Computed values

With rev-vdW-DF2, we obtain for adsorbed CH3Br on the Si termination of C49-TiSi2(021) (indexed with a < c < b) (remark: this method missed its lab check on binding energies) an adsorption free energy in the harmonic approximation at 200 °C and 10 Pa of 0.72 eV, an adsorption free energy in the harmonic approximation at 300 °C and 10 Pa of 0.94 eV and an adsorption free energy in the harmonic approximation at 400 °C and 10 Pa of 1.16 eV.
With r2SCAN ΔSCF on HSE06 geometries, we obtain for an Al atom (bonded to 5 O at 1.77 to 2.10 Å; 2.0 Å into the amorphous Al2O3 from the interface) in a stack of Ge(001) with an overlayer of Al2O3 (remark: atoms' shifts narrowly missed their lab check; one small model of the interface; the frozen core made Al's shifts 12% off in test molecules) an Al 2p XPS peak shift towards higher binding energy from the average position inside the amorphous Al2O3 of -0.02 eV.
Calculations on antipolar orthorhombic (Pbca) Hf0.5Zr0.5O2 with Be on 3.12% of the cation sites and compensating vacancies on 1.56% of the O sites (stress-free, one quasi-random Zr16Hf15BeO63 cell) with HSE06 on r2SCAN+rVV10 geometries (remark: not checked against measurements) yield a highest occupied state relative to that of the ferroelectric Pca2_1 phase (anion alignment) of -0.07 eV and a ΔEC relative to the polar Pca21 phase (aligned at the anions) of 0.03 eV.
Calculations on a pair of neutral He and Be atoms in vacuum (lowest potential curve found, separated-atom asymptote set to zero) with scalar-relativistic LDA (remark: not checked against measurements) yield a two-body interaction energy at 0.05 Å separation of 1803.3 eV, a two-body interaction energy at 0.07 Å separation of 1174.8 eV, a two-body interaction energy at 0.1 Å separation of 724.9 eV, a two-body interaction energy at 0.125 Å separation of 528.0 eV, a two-body interaction energy at 0.15 Å separation of 403.6 eV and a two-body interaction energy at 0.2 Å separation of 259.6 eV.